* CaCu (P21/m), r2SCAN structure, axes b < a < c: LAK + Boltzmann transport with a constant mean free path (remark: the same calculation in r2SCAN missed its lab check; so anisotropic that a polycrystal's value can lie far from the mean) Hall carrier density at 295 K from the absolute value of the average Hall coefficient 1.64 ×10²² cm⁻³, Hall-effect mobility at 295 K per nm of carrier mean free path 2.09 cm²/Vs
* rutile MgF2 (P42/mnm), interstitial P: DD-RSH-CAM (remark: a lower state may be missing; a further charge may be stable; this method missed its lab check) highest stable defect charge state 5 e, lowest thermodynamically stable charge state -3 e